Simulation summary

When AlH3F adsorbed on Ru(0001) is calculated with optB88-vdW//rev-vdW-DF2 (remark: the same calculation in rev-vdW-DF2 missed its lab check), the formation energy relative to Al(s), HF(g) and H₂(g) is -4.61 eV.

We ran HISS on N on O's site in amorphous InGaZnO4 (at an O site originally bonded to Ga at 1.84 Å, Zn at 1.96 Å, In at 2.19 Å, Fermi level at the conduction band minimum, against ½N2 and ½O2) (remark: a learned potential made the glass; not checked against measurements, and a related check on crystals missed; one site in one model; includes a lasting rearrangement of the glass) and found that its defect formation energy E^f[X^q] for q = +1 is 6.42 eV and its defect formation energy E^f[X^q] for q = -1 is 3.88 eV.